{"compound": "SnSi11", "space_group": "P3m1", "method": "DFT (LDA)", "density of states within about 0.4 eV of the Fermi energy [states/eV per atom]": 0.077}
{"compound": "RbCsBr2", "space_group": "P4/mmm", "method": "PBE+D3(BJ)", "formation energy per atom [eV/atom]": -2.0}
{"compound": "PbBeS2", "space_group": "P3m1", "method": "DFT (LDA)", "conduction-band effective mass [m0]": 0.57}
{"compound": "WTiSi2", "space_group": "Pmc21", "system": "+2% uniaxial strain along [001], other dimensions held", "method": "DFT-PBEsol", "nearest-neighbor distance averaged over all atoms [angstrom]": 2.487, "minimum first-shell coordination distance d_min of W [angstrom]": 2.512, "d_max from W to its first coordination shell [angstrom]": 2.613}
{"compound": "Ga6InSb7", "space_group": "R3m", "system": "+2% axial strain in the [11-20] direction", "method": "DFT-PBE", "calculated band gap [eV]": 0.0}
{"compound": "NiPt3Si4", "space_group": "Cmc2_1", "system": "(001)-plane biaxial strain: -3%", "method": "DFT-PBE", "density of states within about 0.4 eV of the Fermi energy [states/eV per atom]": 0.266}
{"compound": "ZnCdS2", "space_group": "P-4m2", "system": "(110)-plane biaxial strain: +1%", "method": "GW (G0W0@PBE)", "calculated minimum direct band gap [eV]": 2.119}
{"compound": "VGaC2", "space_group": "P3m1", "method": "DFT-PBE", "density of states within about 0.2 eV of the Fermi energy [states/eV per atom]": 0.287}
{"compound": "ZrNbO4", "space_group": "P-4m2", "method": "DFT-PBEsol", "cell volume per atom [Å^3/atom]": 11}
{"compound": "ReV3S6Se2", "space_group": "P3m1", "system": "cell parameters taken from Mo3ReS6Se2", "method": "PBE+D3(BJ)", "density of states within about 0.4 eV of the Fermi energy [states/eV per atom]": 0.575, "spin polarization near the Fermi level [%]": -13.03, "max. atomic spin moment m_s [μB]": 0.756}
{"compound": "vanadium(IV) sulfide", "system": "2D sheet, biaxially strained in plane by +1%", "method": "DFT-PBE", "E_vac − E_VBM [eV]": 6.0}
{"compound": "Ni8Ge3Si5", "space_group": "Cm", "method": "DFT (LDA)", "remark": "doubtful: it includes the strain energy of another functional's geometry", "formation energy per atom [eV/atom]": -0.4}